DFT results

formula  system  functional  remark  ΔE_rxn (electronic) [eV]  ΔG_rxn (200 °C, each gas at 1 bar) [eV]  ΔG_rxn (300 °C, each gas at 1 bar) [eV]  ΔG_rxn (400 °C, each gas at 1 bar) [eV]
the reaction Rh(CH2CHCH2)(CO)2(g) + 1/2 H2(g) → Rh(s) + CH3CHCH2(g) + 2 CO(g)  -  RPBE//rev-vdW-DF2  this method missed its lab check, putting depositions too far uphill  0.76  -0.31  -0.53  -0.74
reaction 3 RuSi(s) + Ru(acac)2(CO)2(g) → 3 SiO2(s) + 4 Ru(s) + 17/2 C(s) + 7/2 CH4(g)  acac: acetylacetonate  optB88-vdW//rev-vdW-DF2  this method missed its lab check, putting depositions too far uphill  -15.09  -15.77  -15.88  -15.97